Computed values

compound; symmetry; theory; remark; formation energy per atom [eV per atom]
cubic Sr₃PbO₄; Pm-3m; DFT (PBEsol); -; -2.38
monoclinic Sr₂MgI₆; C2/m; SOGGA; doubtful: it includes the strain energy of another functional's geometry; -1.63
tetragonal TiPt₂Ni; I4/mmm; DFT-LDA; -; -0.80
LuWN3; R3c; DFT-LDA; doubtful: it includes the strain energy of another functional's geometry; -1.29
rhombohedral NbNi₂Si₃; R3m; DFT (PBEsol); -; -0.44
Hf3Nb3Ge2Si; P-62m; rSCAN; -; -0.56
tetragonal Pt₁₂CoNi₂; I4/m; SevenNet-0 (machine-learned potential); -; -0.02
trigonal SrTiP₂O₈; P-3m1; BEEF-vdW; -; -2.74
PdNiCuSn; Pmmm; HSE06 hybrid DFT; -; -0.32
monoclinic ScVMo₄; C2/m; RPA@r2SCAN; -; 0.05
Ba4PtTeI2; P2/m; mBEEF; doubtful: it includes the strain energy of another functional's geometry; -1.59
orthorhombic Zr₅Ga₆; Cmmm; PET-MAD-S 1.6 (machine-learned potential); -; -0.69
InMnI3; C2/m; r2SCAN+rVV10; -; -0.87
tetragonal Nb₄O₅; I4/m; r2SCAN meta-GGA; -; -2.16
orthorhombic TlGaTe₂; Ama2; HSE06 hybrid DFT; -; -0.38
IrAl2BiO8; Cmmm; TM; doubtful: it includes the strain energy of another functional's geometry; -1.77